Calculated properties

Sc<sub>3</sub>NiIn<sub>5</sub> [#189] by r2SCAN → volume 21 Å³/atom
NaSCN·2H2O [C2/c] by r2SCAN+rVV10 → hole mass (at 14° from c) 2.0 m_e, hole mass (at 14° from the normal to the bc plane) 6.6 m_e
NaP4N7 [C2/c] by r2SCAN with spin–orbit coupling → r2SCAN gap with the coupling 4.85 eV
Li4ZrS4 [C2/m] by r2SCAN shifted to the HSE06 gap → refractive index at 589 nm (at 6° from c) 2.40, refractive index at 589 nm (nearly perpendicular to the bc plane) 2.47, refractive index at 589 nm (along b) 2.75
BaIn<sub>3</sub>Sn<sub>2</sub> [#12] by r2SCAN → absorption of a small sphere in water (400 to 700 nm) 12 μm²/μm³, absorption of a small sphere in water (700 to 1350 nm) 3.6 μm²/μm³
Ti<sub>6</sub>CN<sub>3</sub> [#11] by r2SCAN → interband ε2 (0.5 eV) 59, interband ε2 (0.75 eV) 46, interband ε2 (1 eV) 35, interband ε2 (1.25 eV) 29, interband ε2 (1.5 eV) 26, interband ε2 (2 eV) 20
ordered Hf<sub>0.5</sub>Ti<sub>1.5</sub>Cu [#99] by r2SCAN → permittivity at 633 nm (ε1) 0.31, permittivity at 633 nm (ε2) 29
Na<sub>3</sub>Sr<sub>2</sub>UO<sub>6</sub> [#12] by r2SCAN+U shifted to the HSE06 gap → onset of direct absorption at 1 per μm 4.21 eV, calculated onset above band gap 0.23 eV, onset of direct absorption at 10 per μm 5.82 eV, direct absorption at 589 nm 0.00 per μm, efficiency of an ideal solar cell 0.5 μm thick by direct absorption 0.0 %